Compound & Symmetry & Case & Theory & Remark & Result & measured \\
\hline
HfP$_{2}$Se$_{6}$ & R3 & - & HSE06 & - & computed layer band gap 2.67 eV & - \\
K$_{2}$AlF$_{5}$·H$_{2}$O & Cmcm & $\mathrm{F_{O}}$ & r2SCAN with HSE06 band edges & - & transition level above valence band (+1/-1) 4.85 eV; transition level below conduction band (+1/-1) 3.50 eV & - \\
corundum aluminum oxide & - & $\mathrm{Ga_{i}}$ diffusion, +1 charge state & RPA+ on r2SCAN's orbitals & this method missed its lab check & migration barrier (in all three dimensions) 1.86 eV & - \\
Ag$_{3}$O$_{4}$ (silver(II,III) oxide) & P2$_{1}$/c & (010) slab, terminated by O over Ag and O & r²SCAN & - & outer atoms move out from slab middle (O) -0.15 Å & - \\
SnTe (tin(II) telluride) & Pnma & (100) slab, terminated by Sn over Te, from the bulk band edges & r2SCAN+rVV10 & - & electron affinity 4.0 eV & SnTe (cubic, Fm-3m): electron affinity = 4.5 eV (298 K) \\
Ca$_{3}$Al$_{2}$As$_{4}$ & C2/c & $\mathrm{Al_{Ca}}$, 4e (0, 0.1, 0.25) & r2SCAN with HSE06 band edges & - & emission width at 300 K (hole capture at charge 0) 0.31 eV & - \\
Ag$_{2}$Cr$_{2}$O$_{7}$ (silver(I) dichromate) & P$\bar{1}$ & neutral $\mathrm{V_{Cr}}$, Cr-rich chemical potentials, position 2i, (x, y, z) = (0.3, 0.66, 0.69) & r²SCAN & - & formation energy 8.8 eV & - \\
K2(OH)Br & P21/m & O vacancy & HSE06 & further charges may be stable & transition level above valence band (+2/0) 1.80 eV; transition level below conduction band (+2/0) 3.37 eV & - \\